gas-phase reaction GaCp → Ga + Cp by a collision-limit estimate on CCSD(T)//PBE0-D3(BJ) (remark: not checked against measurements) => log10 of an upper bound on the high-pressure rate constant in s⁻¹ (200 °C) -21.6, log10 of an upper bound on the high-pressure rate constant in s⁻¹ (300 °C) -14.8, log10 of an upper bound on the high-pressure rate constant in s⁻¹ (400 °C) -10.0
monoclinic hafnia (space group P2<sub>1</sub>/c), S atom occupying an O lattice site, O site with CN = 3, charge 0, relaxed off-site S, defect conc. 1E20/cm³, directional avg. by HSE06 (partly with r²SCAN force constants) + T-matrix and Boltzmann transport (remark: the same calculation in r2SCAN missed its lab check; the host's anharmonic force constants fit less well than usual) => lattice thermal conductivity at 300 K (free paths limited by boundaries to 20 nm) 4.70 W/(m K), lattice thermal conductivity at 300 K (free paths limited by boundaries to 100 nm) 7.06 W/(m K), lattice thermal conductivity at 300 K (free paths limited by boundaries to 1000 nm) 9.77 W/(m K)
decomposition of surface-bound Al(CH<sub>3</sub>)I to surface-bound AlI and CH<sub>3</sub> on aluminum-terminated Al<sub>3</sub>Ti(110) by rev-vdW-DF2 (remark: this method puts whole depositions too far uphill) => reaction energy (each species adsorbed separately) 0.51 eV
amorphous In-Zn oxide (In:Zn = 1:1), O atom (bonded to 3 In and 1 Zn at 2.09 to 2.34 Å), defect-free, quenched sample 4 by HSE06 on r²SCAN geometries (remark: such values missed their lab check; a learned potential made the glass) => quadrupole coupling C_Q of ¹⁷O 3.70 MHz
the gas-phase dissociative electron attachment e⁻ + CF2CFCF2 → CF2CFCF + F⁻, parent molecule: pentafluoroallyl radical by B2GP-PLYP-D3(BJ)//ωB97X-D3(BJ) (remark: not checked against measurements) => thermochemical threshold energy at 0 K 0.94 eV
SiO<sub>2</sub>(101) surface (α-cristobalite) bearing 4.9 OH/nm² as single silanols, reaction O-H* + SiH(NMe2)3 → O-Si(NMe2)3* + H2 (first ligand exchange), 1.63 nm² slab cell by RPBE//r²SCAN+rVV10 (remark: r2SCAN+rVV10 missed its lab check on barriers) => activation barrier (from the adsorbed state) 1.82 eV, transition-state energy (relative to the separated reactants) 2.13 eV, reverse barrier (from the adsorbed products) 2.68 eV, overall barrier (largest rise from any state to a later one, desorption included) 2.13 eV
gas-phase reaction Al(NMe2)2 → Al(NMe2) + NMe2 by a collision-limit estimate on r²SCAN-D4//PBE0-D3(BJ) (remark: not checked against measurements) => log10 of an upper bound on the high-pressure rate constant in s⁻¹ (200 °C) -3.6, log10 of an upper bound on the high-pressure rate constant in s⁻¹ (300 °C) 0.3, log10 of an upper bound on the high-pressure rate constant in s⁻¹ (400 °C) 3.0
gas-phase ion-pair formation e⁻ + Si(allyl)(OMe)3 → Si(allyl)(OMe)2⁺ (rearranged) + OCH3⁻ + e⁻ by ωB97M-V//ωB97X-D3(BJ) (remark: not checked against measurements) => thermochemical threshold energy at 0 K 9.57 eV
one Sb atom on suspended single-layer 1H-NbS<sub>2</sub> with two vertically aligned S vacancies, one per face, adsorbed state, relaxed by rev-vdW-DF2 => Bader charge of Sb 0.17 e, Hirshfeld moment of Sb 0.00 μB, net spin moment 0 μB, shortest Sb-Nb distance 2.93 Å
reaction of H<sub>3</sub>PO<sub>4</sub> with SiF<sub>3</sub>–OSi(OH)F<sub>2</sub> (model compound for SiO<sub>2</sub>) that cleaves the Si–O linkage in aqueous solution, 3 extra explicit H2O, [etchant] = 1 M, associative alternative to the lowest pathway found by r²SCAN-D4/SMD//B3LYP-D4 (remark: this method missed its lab check; the vibrations don't confirm a saddle) => Gibbs energy barrier at 25 °C (largest rise from the reactants or any minimum reached first) 60.7 kJ/mol
non-crystalline In–Ga–Zn oxide with [In]:[Ga]:[Zn] = 10:1:1, In atom (bonded to 5 O and 1 H; to 6 O without the defect; 2.06 Å from the defect) at an O vacancy holding one H (charge +1; as H on metal; the missing O was bonded to 3 In; nearest metals In at 1.8 Å, In at 2.2 Å, In at 2.3 Å, In at 3.2 Å and In at 3.6 Å) by DFT (r2SCAN) (remark: such values missed their lab check, which had only other elements; a learned potential made the glass) => quadrupole coupling C_Q of ¹¹⁵In -152 MHz, field-gradient asymmetry η 0.32
the reactant complex of the gas-phase oxidative addition Co(CO)2(NO) + Si2H6 → Co(SiH3)2(CO)2(NO), singlet by r²SCAN-D4//ωB97X-D3(BJ) (remark: not checked against measurements; spin-contaminated) => enthalpy at 298 K relative to the separated reactants -94.4 kJ/mol